Calculated properties

Calculations on In2 S1 Se2 (#9) with PBEsol yield a transverse speed of sound in a polycrystal of 1.646 km/s and an elastic Debye temperature of 179.6 K.
Calculations on Au1 Ta1 (#67) with HSE06 yield a transverse speed of sound in a polycrystal of 1.458 km/s and an elastic Debye temperature of 189.0 K.
With PBEsol, we obtain for K2MgH3F (Immm) a transverse speed of sound in a polycrystal of 3.203 km/s and an elastic Debye temperature of 424.3 K.
Calculations on Ba1 Fe1 O6 Ru1 (#149) with PET-OMat-S (machine-learned potential) yield a transverse speed of sound in a polycrystal of 2.301 km/s and an elastic Debye temperature of 311.1 K.
Calculations on BaSrZnAsSb (Pm) with MACE-MPA-0 (machine-learned potential) yield a transverse speed of sound in a polycrystal of 1.746 km/s and an elastic Debye temperature of 179.5 K.
Calculations on Cd1 In1 Ti10 (#12) with PET-OMat-S (machine-learned potential) yield a transverse speed of sound in a polycrystal of 2.537 km/s and an elastic Debye temperature of 323.9 K.
Calculations on Hf2 Nb3 Pd3 Ti3 Zr1 (#35) with PET-OMat-S (machine-learned potential) yield a transverse speed of sound in a polycrystal of 2.111 km/s and an elastic Debye temperature of 270.6 K.
With HSE06, we obtain for In1 Sc3 Te6 Tl2 (#12) a transverse speed of sound in a polycrystal of 1.869 km/s and an elastic Debye temperature of 195.3 K.
With MACE-MPA-0 (machine-learned potential), we obtain for Cd1 Hg1 Mg1 O4 Zn1 (#8) a transverse speed of sound in a polycrystal of 2.024 km/s and an elastic Debye temperature of 277.3 K.
With PBEsol, we obtain for Ca2Au2AsP (C2/m) a transverse speed of sound in a polycrystal of 2.213 km/s and an elastic Debye temperature of 266.1 K.
Calculations on Ca2 Ga4 Pd1 Pt1 Sn2 (#38) with HSE06 yield a transverse speed of sound in a polycrystal of 1.971 km/s and an elastic Debye temperature of 237.5 K.
Calculations on Fe3 Pt6 Sc2 Zr1 (#12) with PET-OMat-S (machine-learned potential) yield a transverse speed of sound in a polycrystal of 2.317 km/s and an elastic Debye temperature of 308.0 K.
Calculations on Sc2InYN4 (C2/m) with PBEsol yield a transverse speed of sound in a polycrystal of 4.552 km/s and an elastic Debye temperature of 651.0 K.
Calculations on Se1 Te1 Zn2 (#8) with Stillinger-Weber (force field) yield a transverse speed of sound in a polycrystal of 1.527 km/s and an elastic Debye temperature of 160.4 K.
Calculations on InAl2As2Sb (Pm) with PBEsol yield a transverse speed of sound in a polycrystal of 2.574 km/s and an elastic Debye temperature of 287.0 K.
Calculations on Ag2 B1 Ga1 S3 Se1 (#1) with PET-OMAD-S (machine-learned potential) yield a transverse speed of sound in a polycrystal of 2.086 km/s and an elastic Debye temperature of 262.2 K.